Computed values

1. Li2TaNbO6 [R3], temperature: 600 K: r²SCAN cubic-to-harmonic force ratio in percent at classical thermal displacements 22, 100 × τ_4ph⁻¹/τ_total⁻¹ for heat-carrying modes 12, Wigner coherence term as a percentage of total κL 26
2. Zn2SnSiAs4 [I-4], hole-type charge carriers: r2SCAN+SOC (remark: The undoped crystal's own electrons and holes change the coefficient by 10 μV/K or more up to 10¹⁸ per cm³ at 900 K, and the second set's often at heavier doping and lower temperature too. Those values hang on the gap, and on giving electrons and holes the same relaxation time. r2SCAN usually makes a gap too narrow. HSE06 gives these bands a gap of 1.31 eV) S (900 K, doping 1e+18 cm⁻³) 609 μV/K, S (900 K, doping 1e+19 cm⁻³) 456 μV/K, S (900 K, doping 1e+20 cm⁻³) 268 μV/K, S (900 K, doping 1e+21 cm⁻³) 118 μV/K